* α-cristobalite SiO2(101) with 4.9 single silanols per nm², band of the O-H stretch of weakly hydrogen-bonded OH bonded to Si (the higher in wavenumber of 2 such; one mode per cell) at the reacting site after the step Hf-O-H* + AlMe3 → Hf-O-AlMe2* + CH4 (earlier: HfCl4 binds at O-H and loses Cl as HCl, then H2O replaces the grafted group's Cl with OH, releasing HCl (three times)), 1.6 nm² cell: r2SCAN+rVV10 (remark: such values missed their lab check in r2SCAN+rVV10; the product may have lower forms; rough for a hydrogen-bonded group) 0→1 transition wavenumber (Morse oscillator estimate) 3579 cm-1
* tetragonal rutile tin dioxide, N<sub>O</sub> defect, M<sub>tot</sub> = 1 μ_B at q = +4, M<sub>tot</sub> = 2 μ_B at q = +3, metastable state at q = +4: HISS (remark: it has rearranged away from the named sites; the same atoms are lower as another defect; one charge is never the lowest (negative U); an unsure charge correction; this method missed its lab check) (4+/3+) thermodynamic transition level above the valence band edge 1.45 eV, (4+/3+) thermodynamic transition level below the conduction band edge 2.60 eV